First-principles data

Calculations on the Lu vacancy on Lu/Si-terminated CrB-type LuSi(001) (ideal cut) with PBEsol + transition-state theory with r2SCAN vibrations (remark: the same calculation in r2SCAN missed its lab check on pure metals' adatoms; a lower path may exist; this ideal face wouldn't be stable in equilibrium) yield a log10 of the defect diffusivity perpendicular to [100] in cm²/s at 300 °C of -26.9, a decimal logarithm of the thickness-weighted surface mass diffusivity δD in cm³/s at 100 °C, across [100], in the stoichiometric crystal of -62.9, a decimal logarithm of the thickness-weighted surface mass diffusivity δD in cm³/s at 300 °C, across [100], in the stoichiometric crystal of -44.1 and a decimal logarithm of the thickness-weighted surface mass diffusivity δD in cm³/s at 400 °C, across [100], in the stoichiometric crystal of -38.9. With RPBE + transition-state theory with r2SCAN vibrations, we obtain for interstitial Si in TiSi2 (space group Fddd) (with a the shortest axis and c the longest) (remark: the same calculation in r2SCAN missed its lab check on diffusion in compounds) a lg D of the migrating defect in the [010] direction (b axis), D in cm² s⁻¹, 300 °C of -5.2. Calculations on the Al surface vacancy on CsCl-structured OsAl(100) with Al termination (ideal cut, lowest-energy termination) with RPBE + transition-state theory with r2SCAN vibrations (remark: the same calculation in r2SCAN missed its lab check on pure metals' adatoms; uses lower magnetic states in which it wasn't relaxed) yield a log10 D_defect (cm²/s) at 300 °C of -13.4, a lg(δD) for surface mass transport, δD in cm³/s, T = 100 °C, stoichiometric crystal of -39.5, a lg(δD) for surface mass transport, δD in cm³/s, T = 300 °C, stoichiometric crystal of -28.7 and a lg(δD) for surface mass transport, δD in cm³/s, T = 400 °C, stoichiometric crystal of -25.7. Calculations on V_ZrV_Si in zirconium disilicide (space group Cmcm) with RPBE + transition-state theory with r2SCAN vibrations (remark: the same calculation in r2SCAN missed its lab check on diffusion in compounds; a lower path may exist) yield a base-10 logarithm of the a-axis defect diffusivity in cm²/s at 300 °C of -20.0. Calculations on the Al adatom on fcc Al(311) (ideal cut) with PBEsol + transition-state theory with an assumed prefactor (remark: the same calculation in r2SCAN missed its lab check; no saddle was resolved above the path's highest minimum; the saddle point is unconfirmed) yield a log10 of the surface-defect hopping diffusivity in cm²/s at 300 °C, parallel to [01̄1] of -5.2, a log10 [δ_sD_s (cm³/s)] parallel to [01̄1], 100 °C of -18.0, a log10 [δ_sD_s (cm³/s)] parallel to [01̄1], 300 °C of -15.4 and a log10 [δ_sD_s (cm³/s)] parallel to [01̄1], 400 °C of -14.7. With RPBE + transition-state theory with r2SCAN vibrations, we obtain for a Nb-site vacancy (V(Nb)) in niobium disilicide (space group P6₂22) (remark: the same calculation in r2SCAN missed its lab check on diffusion in compounds; a lower path may exist) a log10 of the defect diffusivity in the basal plane in cm²/s at 300 °C of -39.9. With PBEsol + transition-state theory with r2SCAN vibrations, we obtain for Ni on Al's site paired with one Al vacancy in Ni5Al3 (space group Cmmm) (with the a axis shorter than b) (remark: the same calculation in r2SCAN missed its lab check on diffusion in compounds; a lower form of the defect may exist) a log10 Dd ∥ c (defect diffusivity in cm²/s, T = 300 °C) of -15.3. Calculations on V_RuV_Si in ruthenium monosilicide (space group Pm3̄m) with r2SCAN + transition-state theory with r2SCAN vibrations (remark: this method missed its lab check on diffusion in compounds) yield a log10(D_defect / cm² s⁻¹) at 300 °C of -25.3.